ZrPtGa₂ [Pnma, no. 62], neutral vacant Ga site (next to 3 Ga, 2 Pt and 4 Zr), 32 atoms per supercell, pure elements as reference; r²SCAN; defect formation enthalpy ΔH_f: 2.15 eV
SrZrGe₂O₇ [C2, no. 5], Al replacing Ge, substitution level 1/6; GGA-PBEsol; computed largest gap near E_F: 3.889 eV; computed HOMO-LUMO gap: 0.017 eV
La₂IrGe₃ [P6/mmm, no. 191], Cu replacing Ir, substitution level 1/4; HSE; density of states within about 0.4 eV of the Fermi energy: 0.355 states/eV per atom
Zn₂Hg₂SSeTe₂ [Pmm2, no. 25]; HSE (remark: doubtful: it includes the strain energy of another functional's geometry); mixing enthalpy with respect to P4̄m2 Zn₄SSeTe₂ and P4̄m2 Hg₄SSeTe₂: 13.07 meV/atom
ordered Sn₀.₃₇₅Ge₀.₃₇₅Si₀.₂₅ [Pmm2, no. 25], Tl replacing Sn (next to 4 Si), substitution level 1/12; HSE; computed HOMO-LUMO gap: 0.000 eV
HgTeSe₂ [C2/m, no. 12], 2D slab, 3-layer slab; GW (G0W0@r2SCAN); computed electronic band gap: 1.49 eV
Ag₂SnSe₃ [Cm, no. 8], neutral vacant Se site (next to 3 Ag and 1 Sn), 36 atoms per supercell, pure elements as reference; GGA-PBEsol; defect formation enthalpy ΔH_f: 1.03 eV
Ni₂AuSn₂(112̄0) surface [P3m1, no. 156], film thickness 4.3 Å; r²SCAN; density of states within about 0.2 eV of the Fermi energy: 0.703 states/eV per atom
Hf₄ZrS₅Se₅ [P3m1, no. 156], I replacing S (site 2 of 5), substitution level 1/15; rVV10 (remark: doubtful); cell spin magnetic moment: 0.477 μB; max. atomic spin moment m_s: 0.066 μB
Zr5Ge2Sb [Fmmm], neutral Zr interstitial, 32-atom cell; r2SCAN+SOC; density of states within about 0.4 eV of the Fermi energy: 0.700 states/eV per atom
Ba₂La₄Sb₃O₂(101) surface [I4/mmm, no. 139], film thickness 4.8 Å; WC; specific surface energy: 0.84 J m⁻²
Tl₂ZnSiTe₄ [I4̄2m, no. 121], neutral vacant Te site, simulation box of 32 atoms; mTASK; computed largest gap near E_F: 1.370 eV; computed HOMO-LUMO gap: 1.370 eV